Computed values

When MoTiS2Te2 [P-6m2] is calculated with rSCAN (remark: doubtful: the smearing may have much effect on the result), the net magnetic moment μ is 0.02 μB per atom.

When In5Al3P4Sb4 [R3m] (+1.6% biaxial strain in the (0001) plane, other dimensions held) is calculated with HSEsol, the calculated minimum direct energy gap is 0.178 eV, the total energy per atom referenced to zero strain is 6.465 meV/atom and the direction-averaged in-plane stress σip (positive for tension) is 2.272 GPa.

We ran PET-OMat-S (machine-learned potential) on Ta4V6PbSi [P-3m1] and found that its G_VRH is 68.22 GPa, its modulus of elasticity (Hill average) is 181.5 GPa, its elastic stiffness c11 is 256.6 GPa, its elastic stiffness c12 is 126.7 GPa, its elastic stiffness c13 is 137.8 GPa and its elastic stiffness c33 is 294.0 GPa.

We ran PET-OMat-S (machine-learned potential) on Cd2Hg2SeTe3 [P1] and found that its transverse acoustic velocity vT in polycrystalline form is 1.426 km/s and its Debye characteristic temperature from elastic data is 145.6 K.